| Formula | Space group | System | Theory | Result |
|---|---|---|---|---|
| SnIBr | Pnma | - | HSE06 | calculated energy band gap 2.9 eV |
| Pb₂KRbS₃ | Cc | - | r²SCAN+rVV10 | formation energy per atom -1.0 eV per atom |
| Mn₂TcP₂ | P4₂/nmc | - | r²SCAN | ρ 6.72 g/cc; energy relative to competing phases 89 meV per atom; E_coh 4.39 eV per atom; density of states at the Fermi level 0.47 per eV per atom |
| RhMnAs | Pnma | double counting: fixed, kelvin: 600 | PBEsol+DMFT at 600 K with a fixed double counting | magnetic-ion character at the poorer band edge in DMFT, set to 0 if gapless or if a wide band determines the gap 0.0 %; DMFT average long-lived local moment per Mn atom 3.6 μ_B |